Calculated properties

gas-phase reaction MoOCl4 + Si(CH3)(OSiH3)3 → Mo(OSi(OSiH3)3)(CH3)Cl4, second reactant: a molecular model of a methyl; surface modeled: a low-k organosilicate; ωB97X-D3(BJ); q_Hirshfeld(Mo) in the first reactant: 0.82 e; separation between the Si and C atoms of the second reactant's reacting bond: 1.84 Å; Mayer bond order of the reacting Si-C bond in the second reactant: 1.22; Hirshfeld charge of the reacting Si atom in the second reactant: 0.57 e
amorphous Ga-Zn oxide (Ga:Zn = 2:1), O atom (bonded to 2 Ga and 1 Zn; 2.20 Å from the defect) at an O vacancy (charge +2; the missing O was bonded to 2 Ga and 1 Zn; nearest metals Ga at 1.9 Å, Ga at 2.1 Å, Zn at 2.5 Å, Ga at 3.4 Å and Ga at 3.5 Å); HSE06 on r2SCAN geometries (remark: such values missed their lab check; a learned potential made the glass); ¹⁷O QCC (C_Q): 5.84 MHz
RuCpEt(CO)2 adsorbed on bare θ-TaN(0001), ending in Ta, coverage 1.12 per nm², intact; r2SCAN+rVV10 (remark: partly dissociated, with a bond stretched by over 18%; the surface is metastable, as it has a lower form; at best metastable, as a reacted form is lower in r2SCAN+rVV10); net atoms-in-molecules (Bader) charge on the adsorbate: -4.61 e
bare (100)-oriented silicon surface with asymmetric dimers in a primitive (2×2) pattern, I atom (bonded to Ti, and to Si of the surface; one of 3 alike) of intact adsorbed TiI4, coverage 0.85 per nm²; PBEsol ΔSCF on r2SCAN+rVV10 geometries (remark: not checked against measurements; at best metastable, as a reacted form is lower; less sure, as electrons probably drifted into a level that the hole pulls down); core-level I 3d5/2 binding-energy shift (relative to I bonded to Ti in gaseous titanium tetraiodide): -1.06 eV
HfSiO4 (space group I41/amd), Ti on Hf's site, net spin 1 μB at charge +1 and 0 μB at charge 0; DD-r2SCAN (remark: such values missed their lab check); vertical luminescence energy for conduction-band electron capture, initial defect charge +1: 6.07 eV; vertical photoionisation energy for hole release from charge state +1: 2.52 eV
a single Sb adatom at an A step (with a square microfacet) of Au(111); transition-state theory on RPBE with r2SCAN+rVV10's prefactor (remark: the same calculation in r2SCAN+rVV10 missed its lab check on barriers); hop frequency per pathway along the bottom of the step at 25 °C: 1900 s⁻¹; hop frequency per pathway along the bottom of the step at 100 °C: 130000 s⁻¹; hop frequency per pathway along the bottom of the step at 250 °C: 1.7e+07 s⁻¹; hop frequency per pathway along the bottom of the step at 400 °C: 2.5e+08 s⁻¹
B(OH)2-OSi(OH)3 + H3PO4 reaction in water (B–O cleavage, borosilicate glass cluster model), 4 further explicit waters, etchant at 1 mol/L, associative path; ωB97M-V/SMD//B3LYP-D4 (remark: this method missed its lab check); ΔG‡(25 °C, largest rise from reactants or any earlier minimum): 51.5 kJ mol⁻¹; common logarithm of the transition-state theory (TST) rate per bond per second in 1 molar etchant at 25 °C: 3.8; decimal logarithm of the second-order Eyring rate coefficient per bond in dm³ mol⁻¹ s⁻¹ at 25 °C and infinite dilution: 3.8
aqueous cleavage of the Si-C bond of Si(OH)2F-CH2SiH3 (a cluster model of SiC or SiCO) by water (helped by ethylenediamine), 3 further explicit waters, etchant at 1 mol/L, associative path; ωB97M-V/C-PCM//B3LYP-D4 (remark: this method missed its lab check; the change with temperature is unreliable); common logarithm of the transition-state theory (TST) rate per bond per second in 1 molar etchant at 80 °C: -7.2
MFM capacitor at V = 0 (film: Pca21 ZrO2 (111), both electrodes: Ru (0001)), 6 cation planes thick, hcp Ru strained to fit the film, abrupt single-domain model, polarization counted from cubic fluorite, with 1/2 H added for each outermost cation at its top interface, polarized toward the top interface; PBEsol on r2SCAN+rVV10 geometries (remark: not checked against measurements); electron barrier shift ΔΦ_e at the upper interface (nonstoichiometric minus stoichiometric): -0.11 eV
the reaction Ir(acac)(CO)2* → Ir(acac)(CO)* + CO* on Ir(211) precovered with 5.5 H per nm², 1.82 nm² cell, acac: acetylacetonate; harmonic transition-state theory on optB88-vdW//rev-vdW-DF2 (remark: the same calculation in rev-vdW-DF2 missed its lab check on clean surfaces' barriers; may be too fast, as any rise to the separated fragments isn't counted); log10 of the probability of reaction per impinging gas molecule at 300 °C, provided the layer does not block it: 0.0
formation of solid Ti5Si3 via 5 TiCl4(g) + 32 SiHCl3(g) → Ti5Si3(s) + 29 SiCl4(g) + 16 H2(g); ωB97M(2) with measured sublimation enthalpies and rev-vdW-DF2's formation energy of the solid (remark: the same calculation in ωB97M-V missed its lab check); ΔH_r at 298 K: -0.77 eV
reaction Ru(C2H5)Cp(CO)2* + O* → Ru(C2H4)Cp(CO)2* + OH* on Ru(0001) precovered with 5.0 O per nm², 1.59 nm² cell; harmonic transition-state theory on optB88-vdW//rev-vdW-DF2 (remark: the same calculation in rev-vdW-DF2 missed its lab check on clean surfaces' barriers; may be too fast, as any rise to the separated fragments isn't counted); log10 of the forward rate constant in s⁻¹ at 200 °C, per site at unit coverages: -5.3; log10 of the forward rate constant in s⁻¹ at 300 °C, per site at unit coverages: -2.3; log10 of the forward rate constant in s⁻¹ at 400 °C, per site at unit coverages: -0.2